DFT results

r²SCAN+U predicts that NiMnTi2O6 [R3] has a net moment of 0.00 μB per atom. r²SCAN predicts that cubic CaTiO3 [Pm-3m] has a net moment of 0.00 μB per atom. r²SCAN+U gives the (11-23) surface of MnSnO3 [R3c] a surface energy of 1.19 J/m². r²SCAN predicts that AlMo4N5 [Cm, no. 8] has a net moment of 0.00 μB per atom. r²SCAN predicts that Mo2CoNiPt3 [P21/m, no. 11] has an energy of formation of -0.21 eV per atom. r²SCAN+rVV10 predicts that NbTeF2 [P2/m, no. 10] has a net moment of 0.00 μB per atom. HSE06 gives RbLaReTcO6 [C2/m] a volume of 12.6 Å³ per atom. r²SCAN+rVV10 predicts that VSnAs2 [P21, no. 4] has a largest atomic moment of 1.67 μB, a magnetisation of 0.00 T and a size of the spin polarisation at Fermi level of 0.00 %. r²SCAN+rVV10 gives Y2MnBBi [C2/m, no. 12] a largest atomic moment of 2.94 μB, a magnetisation of 0.00 T, a size of the spin polarisation at Fermi level of 0.00 % and a lead of parallel spins over the best other order of -51 meV per magnetic atom. r²SCAN predicts that CoAg6Sn [P4/nmm] has an energy of formation of 0.06 eV per atom. r²SCAN+rVV10 gives Zn2SbAs3 [P21/c, no. 14] (non-spin-polarized) a density of 5.33 g/cm³ and a cohesive energy of 2.73 eV/atom. r²SCAN gives Pd9Pb(001) surface [P4/mmm, no. 123] a surface energy of 1.30 J/m². PBEsol+DMFT at 600 K with a fixed double counting, paramagnetic gives Co3Ni2Cu8 [R-3m, no. 166] (double counting: fixed, bands: pbesol, kelvin: 600) a paramagnet's gap by DMFT of 0.0 eV, a mass enhancement by DMFT of 2.40, an electronic heat capacity coefficient γ by DMFT, per formula unit of 127.5 mJ/(mol K²), a paramagnet's largest lasting local moment along one axis by DMFT of 1.06 μB and a largest instantaneous local moment along one axis by DMFT of 1.71 μB. r²SCAN gives Ni4Si7C [P-43m, no. 215] a centre of the filled Ni d states of -3.75 eV. r²SCAN gives CaIn2 [Imma, no. 74] a volume of 27.3 Å³ per atom. r²SCAN with spin-orbit coupling in second variation gives Mn2BiSb [P-6m2, no. 187] an orbital moment of the most magnetic atom in r2SCAN of 0.042 μB.